Computed values

## the gas-phase dissociative electron attachment e⁻ + GeH2Et → GeHEt + H⁻
r²SCAN-D4//ωB97X-D3(BJ) results
remark: not checked against measurements
thermochemical threshold energy at 0 K: 1.85 eV

## low-density a-InGaZnO4 model with ρ = 5.53 g·cm⁻³, In atom (with a share of the trapped electrons; neighbours O at 2.14, 2.18 and 2.22 Å; nearest metal In at 3.05 Å; 4.12 Å from the defect) at interstitial H (charge -1; as a hydroxyl; nearest metals Ga at 2.4 Å, Ga at 2.5 Å, Zn at 2.5 Å, Zn at 2.7 Å and In at 2.9 Å)
r2SCAN meta-GGA results
remark: such values missed their lab check, which had only other elements; a learned potential made the glass; metals trap two of the electrons, and in HSE06 such forms are almost never as stable as charge +1; includes a lasting rearrangement of the glass
quadrupole coupling C_Q of ¹¹⁵In: -180 MHz
field-gradient asymmetry η: 0.57

## Si(NH2)2(OH)-N(SiH3)2 + H2O reaction in aqueous solution (Si–N cleavage, silicon nitride cluster model), +3 explicit H2O, pure H2O, associative
r²SCAN-D4/SMD//B3LYP-D4 results
remark: this method missed its lab check
Gibbs energy of the reactant complex relative to the separated reactants (25 °C): 3.8 kJ/mol
Gibbs energy of the first transition state relative to the separated reactants (Si-O forms and 2 H transfers, 25 °C): 44.7 kJ/mol
Gibbs energy of the intermediate relative to the separated reactants (adduct, 25 °C): -1.8 kJ/mol
Gibbs energy of the second transition state relative to the separated reactants (Si-N breaks and 2 H transfers, 25 °C): 41.8 kJ/mol
Gibbs energy of the product complex relative to the separated reactants (25 °C): -52.9 kJ/mol

## Mg/Ta co-doped tetragonal HfO2 (P42/nmc) with 6.25% Mg and 12.5% Ta on the cation sites, stress-free, Hf26Ta4Mg2O64 SQS supercell, one configuration
r²SCAN+rVV10 results
remark: the tetragonal cell is distorted, and is tetragonal only on average
mean Born effective charge of Ta: 6.20 e
mean Born effective charge of Hf: 5.24 e
mean Born effective charge of Mg: 2.32 e
mean Born effective charge of O: -2.59 e

## monoclinic Ga2O3, oxygen interstitial (O_i), q = 0, 3-fold coordinated O site, host O–Ga bond lengths 1.84–1.94 Å
r2SCAN meta-GGA results
remark: such values missed their lab check, which had only other elements
initial-state Ga 2p binding-energy shift from the perfect crystal (one atom 1.9 Å from the defect's centre): -0.02 eV
initial-state Ga 2p binding-energy shift from the perfect crystal (one atom 2.4 Å from the defect's centre): 0.24 eV
initial-state Ga 2p binding-energy shift from the perfect crystal (one atom 2.5 Å from the defect's centre): -0.06 eV
initial-state Ga 2p binding-energy shift from the perfect crystal (one atom 2.8 Å from the defect's centre): 0.07 eV
initial-state Ga 2p binding-energy shift from the perfect crystal (one atom 3.1 Å from the defect's centre): 0.04 eV

## reaction MoHCp(CO)3* + O* → MoHCp(CO)2* + CO2* on Mo(110)
harmonic transition-state theory on r²SCAN+rVV10//rev-vdW-DF2 results
remark: the same calculation in rev-vdW-DF2 missed its lab check on barriers; only an estimate, as no saddle converged
log10 of the forward rate constant in s⁻¹ (200 °C, per site at unit coverages): -5.6
log10 of the forward rate constant in s⁻¹ (300 °C, per site at unit coverages): -2.3
log10 of the forward rate constant in s⁻¹ (400 °C, per site at unit coverages): 0.1
log10 of the backward rate constant in s⁻¹ (300 °C, per site at unit coverages): 5.3

## reaction SiHClBr⁺(g) → SiClBr⁺(g) + H(g)
ωB97M-V//ωB97X-D3(BJ) results
remark: not checked against measurements
dissociation energy at 0 K: 3.69 eV

## gaseous ReO2(NH2), name: amidodioxorhenium
ωB97X-D3(BJ) results
zero-point energy: 0.877 eV
lowest harmonic wavenumber: 155 cm-1
highest harmonic wavenumber: 3670 cm-1